{"formula": "monoclinic HfO2(-111) hydroxylated to 2.3 bridged and 2.3 terminal OH groups/nm²", "case": "N atom (in C6H18HfN3O3; bonded to 2 C and Hf) of the adsorbed product of the step O-Hf(NMe2)3* + O3 → O-Hf(NMe2)2(NMeCH2-OOOH)* (earlier: Hf(NMe2)4 binds at O-H and loses NMe2 as HNMe2), at a coverage of 0.76/nm²", "xc": "r2SCAN+rVV10", "remark": "the product may have lower forms", "interatomic distance between bonded N and C atoms [angstrom]": 1.45, "interatomic distance between bonded N and Hf atoms [angstrom]": 2.05, "height along the surface normal, measured from the adsorbate-free slab's topmost heavy atom [angstrom]": 2.8}
{"formula": "a-SiO2 functionalized with OH at 4.1 groups/nm²", "case": "N atom (in a molecule with no bond to the surface; bonded to 2 C and Si; accepting an H bond from O) of intact adsorbed SiMe3(NEt2), at a coverage of 0.69/nm²", "xc": "r2SCAN+rVV10", "remark": "one small patch, and a learned potential made the glass; the surface is metastable, as it has a lower form; at best metastable, as a reacted form is lower", "interatomic distance between bonded N and C atoms [angstrom]": 1.48, "interatomic distance between bonded N and Si atoms [angstrom]": 1.79, "H···A hydrogen-bond length (accepted from O) [angstrom]": 1.59, "height along the surface normal, measured from the adsorbate-free slab's topmost heavy atom [angstrom]": 1.4}
{"formula": "4H-SiC", "case": "(N_{i} + P_{C}) complex, 4H structure, charge state 0, defect point group C1", "xc": "PBEsol at r2SCAN's lattice", "N-C bond distance at the defect site [angstrom]": 1.419}
{"formula": "bare, unpassivated (0001) surface of the α polymorph of Al2O3", "case": "N atom (bonded to C and W) of intact adsorbed W(NtBu)2(NMe2)2, at a coverage of 0.73/nm²", "xc": "r2SCAN+rVV10", "interatomic distance between bonded N and C atoms [angstrom]": 1.46, "interatomic distance between bonded N and W atoms [angstrom]": 1.75, "height along the surface normal, measured from the adsorbate-free slab's topmost heavy atom [angstrom]": 3.8}
{"formula": "bare Ir(111)", "case": "N atom (in C6H18HfN3; bonded to 2 C and Hf) of the adsorbed product of the step Hf(NMe2)4 → Hf(NMe2)3* + NMe2*, coverage 0.98 per nm²", "xc": "r2SCAN+rVV10", "remark": "the product may have lower forms", "interatomic distance between bonded N and C atoms [angstrom]": 1.45, "interatomic distance between bonded N and Hf atoms [angstrom]": 2.05, "height along the surface normal, measured from the adsorbate-free slab's topmost heavy atom [angstrom]": 3.9}